Calculated properties

Q: What does r2SCAN+rVV10 give for a neutral Sn atom on C's site in C(001)-(2×1):H (1.01 nm² surface cell) (remark: includes a rearrangement of the surface)?
A: The net atomic charge of Sn from Bader analysis, sixth layer is 1.77 e.